Computed values

NiSrO₃ in Pm3̄m by Meep, on r²SCAN -> wire-grid extinction ratio at 193 nm 2.3 dB, wire-grid transmittance at 193 nm 47 %
SnRh₃Mg₃ in R3̄m by Meep, on r²SCAN -> wire-grid extinction ratio at 193 nm 14.2 dB, wire-grid transmittance at 193 nm 25 %